Within evGW@r²SCAN, Cl6 Cs1 Ge1 Tl1 [P312] is found to have a calculated lowest direct bandgap of 4.376 eV.
Within PET-OMat-S (machine-learned potential), Pt2 Rh1 Zn1 [Cmmm] (-4.5% biaxial strain in the (001) plane, other dimensions held) is found to have a min. optical phonon freq. at Γ (imag. as negative) of 69.27 cm⁻¹.
Within GGA-PBEsol, Pd1 Ta1 [P4/nmm] is found to have an electronic density of states near the Fermi level (within about 0.2 eV) of 0.547 states/eV per atom, an avg. Fermi velocity vF of 4.504 10⁵ m/s, an intraband plasma frequency ωp (isotropic average) of 4.934 eV, an unscreened plasma energy in the basal plane of 5.386 eV, an unscreened plasma frequency along c of 3.877 eV and an orientation-averaged ρλ product of 11.50 10⁻¹⁶ Ω m².
In the lab, GaN (P63mc) shows a band gap of 3.5 eV (2H, 2 K, gap at Gamma). wurtzite GaN was studied in TM, where its calculated energy band gap equals 1.92 eV.
In experiments on unstrained Cu2CdSiS4 (orthorhombic, Pmn21), the band gap is 2.45 eV. wurtz-stannite Cu2CdSiS4 (-0.75% uniaxial strain along [010]) was studied in HSE06 hybrid DFT, where its calculated lowest direct bandgap equals 2.337 eV.
Bi2 O7 Sr2 [Imma] (-2.4% uniaxial strain along [001]) was studied in r2SCAN meta-GGA, where its calculated energy band gap equals 0.80 eV.
Mg1 S2 Zn1 [I-42d] (+3% uniaxial strain along [110]) was studied in r2SCAN meta-GGA (remark: without LO-TO splitting), where its top zone-centre optical mode equals 346 cm⁻¹.
Ag1 In1 Pd1 Pt1 [Pmmm] was studied in rMS-RPBEl, where its electronic density of states near the Fermi level (within about 0.2 eV) equals 0.220 states/eV per atom and its avg. Fermi velocity vF equals 5.970 10⁵ m/s.
Within HSE06 hybrid DFT, HgPt3Al8 [Pm-3m] is found to have an atomic volume of 18.0 Å³ per atom.
stannite-type Cu2HgSnS4 (-2.4% uniaxial strain along [100]) was studied in MACE-MPA-0 (machine-learned potential), where its atomic volume equals 21.9 Å³ per atom.
Cu1 Ir1 Sr1 Zn1 [R3m] (-0.5% uniaxial strain along [1-100]) was studied in mBEEF, where its calculated energy band gap equals 0.00 eV.
La3 Mg2 Zn1 [Cmmm] was studied in GGA-PBEsol, where its calculated energy band gap equals 0.00 eV.
zinc-blende SiGe [F-43m] (+3.6% uniaxial strain along [001], other dimensions held) was studied in PET-OMAD-S (machine-learned potential), where its strain energy Es equals 10.31 meV atom⁻¹ and its σ_uniaxial (tensile > 0) equals 4.296 GPa.
Cu1 La3 O6 [P2/m] was studied in GGA-PBEsol (remark: doubtful), where its total (electronic + ionic) dielectric constant equals 19.1.
Within r2SCAN meta-GGA, Al1 Cu2 Ga1 S4 [I-42m] (remark: without LO-TO splitting) is found to have a top zone-centre optical mode of 447 cm⁻¹.
Fe3 Ir1 Sc2 [R-3m] was studied in GGA-PBEsol, where its min. optical phonon freq. at Γ (imag. as negative) equals 145.9 cm⁻¹.